Calculated properties

crystal & space group & case & theory & remark & energy of H2O's fragments side by side in r2SCAN [eV] \\
\hline
CsHg2 & Imma & (101) surface & r2SCAN & on (101), next to Cs and Hg & 0.19 \\
MgPt2Zn (112) surface & I4/mmm & - & r2SCAN & on (112), O next to Mg and Zn, H to Pt & -0.74 \\